Calculated properties

When HfTiAl4 (F-43m, no. 216) is calculated with OFR2, the DOS within ~0.4 eV of EF is 0.408 states/eV per atom. We ran HSE06 on a neutral Ni vacancy (next to 4 In and 8 Ni) in TaNi6In (P4/mmm) (32-atom cell) (remark: doubtful: the average over energy may be far from the value at the Fermi level itself, and can even change the other way) and found that its DOS within ~0.4 eV of EF is 0.204 states/eV per atom. We ran BEEF-vdW on Zr substituting for Hf in HfMnAu4 (P4/mmm) (1 in 4) and found that its DOS within ~0.4 eV of EF is 0.445 states/eV per atom, its spin polarization near the Fermi level is 8.83 %, its total spin moment per cell is 15.83 Bohr magnetons and its largest local magnetic moment (spin contribution) is 4.009 Bohr magnetons. We ran PBEsol on the neutral Bi self-interstitial in LaSnBi2 (P4/mmm, no. 123) (32-atom host supercell) and found that its DOS within ~0.4 eV of EF is 0.515 states/eV per atom. We ran r2SCAN on the (001) surface of ZrBi (P213, no. 198) (thickness t = 5.8 Å) and found that its DOS within ~0.4 eV of EF is 0.592 states/eV per atom. We ran HSEsol on a neutral Sb antisite on the Zr site (5-fold site) in Zr5Sb3 (P63/mcm, no. 193) (48-atom host supercell) and found that its DOS within ~0.4 eV of EF is 0.548 states/eV per atom. We ran r2SCAN on a neutral missing La atom (site 1 of 3) in SrLa3Au4 (P4/mmm, no. 123) (32-atom host supercell) and found that its DOS within ~0.4 eV of EF is 0.763 states/eV per atom. We ran vdW-DF2 on Li substituting for Pd in Ti2IrPdCu2Al2 (P-4m2) (1 in 4) and found that its DOS within ~0.4 eV of EF is 0.565 states/eV per atom. We ran HISS on Pt8LiCu23 (P4/mmm, no. 123) and found that its DOS within ~0.4 eV of EF is 0.229 states/eV per atom. We ran AM05 on Cd substituting for Ni in L12 Ni3Fe (Pm-3m) (1 in 24) and found that its DOS within ~0.4 eV of EF is 0.946 states/eV per atom, its spin polarization near the Fermi level is -62.78 % and its largest local magnetic moment (spin contribution) is 2.832 Bohr magnetons. We ran WC on TiMo (Pm-3m, no. 221) and found that its DOS within ~0.4 eV of EF is 1.530 states/eV per atom. We ran TPSS on a neutral missing As atom (next to 4 B) in InB5P3As3 (Cm, no. 8) (36-atom host supercell) and found that its DOS within ~0.4 eV of EF is 0.169 states/eV per atom. When a Ga atom occupying a Zn lattice site in Co3ZnC (R-3m, no. 166) (1 out of 7) is calculated with r2SCAN (remark: doubtful: the cells may be in different spin or electronic states, so their differences needn't come from the stated change), the DOS within ~0.4 eV of EF is 0.734 states/eV per atom, the spin polarization near the Fermi level is -41.21 %, the total spin moment per cell is 23.4 Bohr magnetons and the largest local magnetic moment (spin contribution) is 1.352 Bohr magnetons. When Cl substituting for O in Sc2AsO (R-3m) (25% Cl) is calculated with r2SCAN+D3(BJ), the DOS within ~0.4 eV of EF is 0.373 states/eV per atom. We ran r2SCAN on RuInSn (P4/mbm, no. 127) and found that its DOS within ~0.4 eV of EF is 0.529 states/eV per atom. When L21 TiCu2Al is calculated with r2SCAN, the DOS within ~0.4 eV of EF is 0.401 states/eV per atom. When a Rh atom occupying an Ir lattice site in LaIr2CoAl4 (R-3m, no. 166) (1 out of 8) is calculated with HSE06, the DOS within ~0.4 eV of EF is 0.302 states/eV per atom. We ran r2SCAN+SOC on a neutral Al antisite on the Rh site in RhPdCuAl (F-43m, no. 216) (32-atom host supercell) and found that its DOS within ~0.4 eV of EF is 0.295 states/eV per atom. When a Ga atom occupying a Ge lattice site in La5Rh2Ge (Fmmm, no. 69) (1 out of 4) is calculated with HSE06, the DOS within ~0.4 eV of EF is 0.765 states/eV per atom. When Mo3Ir (Pm-3n) is calculated with r2SCAN, the DOS within ~0.4 eV of EF is 1.067 states/eV per atom. When a Zn atom occupying a Ni lattice site in Ir7Ni (Fm-3m, no. 225) (1 out of 4) is calculated with PBEsol, the DOS within ~0.4 eV of EF is 1.074 states/eV per atom, the spin polarization near the Fermi level is -5.54 %, the total spin moment per cell is 6.292 Bohr magnetons and the largest local magnetic moment (spin contribution) is 0.902 Bohr magnetons. We ran MS-PBEl on a Sb atom occupying a Se lattice site (site 3 of 4) in Ta3RuSe8 (Cm, no. 8) (1 out of 16) (remark: doubtful: the cells may differ in a second way, such as a distortion that only some of them made, so their differences needn't come from the stated change) and found that its DOS within ~0.4 eV of EF is 0.405 states/eV per atom. We ran optB86b-vdW on MnNi3Se4 (P-43m) and found that its DOS within ~0.4 eV of EF is 0.660 states/eV per atom. We ran r2SCAN on Sr3YPd4 (Cm, no. 8) and found that its DOS within ~0.4 eV of EF is 0.373 states/eV per atom and its ΔE_mix vs. Cmcm YPd and Cmcm SrPd is 31.66 meV/atom. We ran PBEsol on a Zn atom occupying a Pt lattice site in Mg4IrPtAl2 (P-6m2, no. 187) (1 out of 4) (remark: doubtful) and found that its DOS within ~0.4 eV of EF is 0.339 states/eV per atom. We ran PBEsol on a neutral Sn vacancy (8-fold site) in Pt3Sn2 (Cmcm) (30-atom cell) and found that its DOS within ~0.4 eV of EF is 0.404 states/eV per atom. When an In atom occupying an Au lattice site in Au4Cu4Ge (I4/mmm, no. 139) (1 out of 12) is calculated with HISS, the DOS within ~0.4 eV of EF is 0.223 states/eV per atom. When Cu5Al4 (I4/mmm, no. 139) is calculated with LDA, the DOS within ~0.4 eV of EF is 0.318 states/eV per atom. When a Co atom occupying a Fe lattice site (site 1 of 3) in Fe6Pt3PdNi2 (P4/mmm, no. 123) (Co doping level: 16.7%) is calculated with HSE06, the DOS within ~0.4 eV of EF is 0.456 states/eV per atom, the spin polarization near the Fermi level is -53.57 %, the total spin moment per cell is 20.82 Bohr magnetons and the largest local magnetic moment (spin contribution) is 3.403 Bohr magnetons. When Ta5B2Si (Fmmm, no. 69) is calculated with PBEsol, the DOS within ~0.4 eV of EF is 0.342 states/eV per atom. We ran PBEsol on an Au atom occupying an Ag lattice site in SrAg2Al3 (P6/mmm, no. 191) (1 out of 12) and found that its DOS within ~0.4 eV of EF is 0.283 states/eV per atom. We ran HSE06 on Ag3BiSe4 (P-43m, no. 215) and found that its DOS within ~0.4 eV of EF is 0.376 states/eV per atom.